Crystal & Space group & Method & Near-Fermi-level density of states (DOS, window half-width ≈ 0.4 eV) [states/eV per atom] \\
\hline
YSc5N6 & P-3m1 & rev-vdW-DF2 & 0.035 \\